Calculated properties

At the sX-LDA level, Zr$_{4}$PbSr$_{3}$Se$_{12}$ (#6) (remark: doubtful: it includes the strain energy of another functional's geometry) shows a mixing energy relative to SrZrSe$_{3}$ and PbZrSe$_{3}$ in the Pnma structure of 5.690 meV/atom.
At the r2SCAN level, SrPbZr2Se6 (Pmn21) (remark: doubtful: the cell and its end members may not have kept one structure) shows a mixing energy relative to SrZrSe$_{3}$ and PbZrSe$_{3}$ in the Pnma structure of 22.57 meV/atom.